{"compound": "fluorinated monoclinic HfO2(001), with 7.6 bridging F per nm²", "system": "recoil ejection of O from the surface, primary knock-on atom O, 0.21 Å deeper than the outermost atom, 2 O–Hf bonds to the slab, directed along the normal toward vacuum, 1.06 nm² cell, 0 K", "method": "DFT (r2SCAN)", "mean length of its O-Hf bonds to the surface (before the kick) [Å]": 1.94, "Bader effective charge of the struck oxygen atom before momentum transfer [e]": -1.17, "average Bader charge on the bonded Hf neighbours prior to recoil [e]": 2.65}